[HSE] H interstitial close to the Ge(001)/Al₂O₃ interface, 1.8 Å into the amorphous Al2O3 from interface 1, the upper (001) face of Ge against Al2O3, bonded to 1 O at charge +1, bonded to 1 O at charge -1 (remark: one site in one model; the H stays a proton, with its electrons on the stack's own atoms; this method missed its lab check): +1/-1 trap level above the germanium valence band edge = 0.59 eV, distance of the (+1/-1) trap level below EC of Ge = 0.07 eV, (+1/-1) charge transition level above the VBM of amorphous Al₂O₃ = 2.87 eV, E_CBM(a-Al₂O₃) − ε(+1/-1) = 2.57 eV
[r²SCAN] oxygen vacancy near the interface of germanium (001) with HfO₂, located 0.4 Å into the amorphous HfO₂ film from interface 1, the upper (001) germanium surface (remark: one site in one model; one charge is only metastable; includes a wider rearrangement of the stack; the same calculation in HSE06 missed its lab check): 0/-1 trap level above the germanium valence band edge = 0.72 eV, -1/-2 trap level above the germanium valence band edge = 0.29 eV
[HISS] H-decorated regular Ge-Ge bond near the Ge(001)/nitrided GeO₂ interface, 1.1 angstroms inside the germanium from interface 2 (remark: one site in one model; a metastable level in HSE06; the passivant doesn't stay bonded at the defect; the defect moves or rebonds away from this site; its depth differs with its charge; the same calculation in HSE06 missed its lab check): 0/-1 trap level above the germanium valence band edge = 0.63 eV
[HSE] a Ge vacancy near the interface of SiO2 on Ge(001), 4.9 Å into the Ge from interface 1, at a site bonded to 4 Ge (remark: one site in one model; one charge is only metastable; not converged with the cell's size; this method missed its lab check): +1/0 trap level above the germanium valence band edge = -0.34 eV, distance of the (+1/0) trap level below EC of Ge = 1.01 eV, (+1/0) charge transition level above the VBM of amorphous SiO₂ = 3.05 eV, E_CBM(a-SiO₂) − ε(+1/0) = 4.42 eV, -2/-3 trap level above the germanium valence band edge = 0.70 eV, distance of the (-2/-3) trap level below EC of Ge = -0.03 eV
[HSE] interstitial H near the interface of pseudomorphic Ge on Si(001), d = 5.8 Å into Ge from interface 1, 2-fold Ge coordination for q = +1, 1-fold for q = -1 (remark: one site in one model; this method missed its lab check): +1/-1 trap level above the germanium valence band edge = 0.00 eV, distance of the (+1/-1) trap level below EC of Ge = 0.45 eV, +1/-1 trap level above the silicon valence band edge = 0.96 eV, distance of the (+1/-1) trap level below EC of Si = 0.17 eV